Simulation summary

Within r2SCAN meta-GGA, CdRh₄Te₂Zn [No. 139] is found to have a ρ of 8.70 g/cm^3, an energy relative to competing phases of 105 meV per atom, a cohesion energy of 3.85 eV/atom and a N(EF) of 0.73 per eV per atom.
BO₃Sm [No. 15] was studied in r2SCAN meta-GGA, where its ρ equals 5.47 g/cm^3 and its energy relative to competing phases equals 31 meV per atom.
MgO₅Si₂ [No. 60] was studied in r2SCAN meta-GGA, where its ρ equals 3.02 g/cm^3 and its cohesion energy equals 6.09 eV/atom.
Within r2SCAN meta-GGA, HfN₂Se₂Y₂ [No. 142] is found to have a ρ of 6.88 g/cm^3, an energy relative to competing phases of 49 meV per atom and a cohesion energy of 6.19 eV/atom.
Within r2SCAN meta-GGA, K2Zn2ZrOS4 [C2/m] is found to have a ρ of 3.50 g/cm^3 and a cohesion energy of 4.03 eV/atom.
Within r2SCAN meta-GGA, C₁₅FeSi₁₆ [No. 8] is found to have a ρ of 3.37 g/cm^3, an energy relative to competing phases of 161 meV per atom and a cohesion energy of 6.19 eV/atom.
CsRe12Si10Sb2 [P4/mmm] was studied in r2SCAN meta-GGA, where its ρ equals 11.74 g/cm^3, its energy relative to competing phases equals 257 meV per atom, its cohesion energy equals 5.80 eV/atom and its N(EF) equals 0.61 per eV per atom.
CoPd [No. 166] was studied in r2SCAN meta-GGA, where its ρ equals 10.50 g/cm^3, its energy relative to competing phases equals 80 meV per atom, its cohesion energy equals 4.35 eV/atom and its N(EF) equals 0.88 per eV per atom.